## gas-phase electron–GeClBr3 collision process yielding the GeClBr2⁺ fragment ion, a neutral Br atom and 2 free electrons
CCSD(T)//ωB97X-D3(BJ) results
remark: not checked against measurements
0 K thermochemical limit for the reaction: 11.30 eV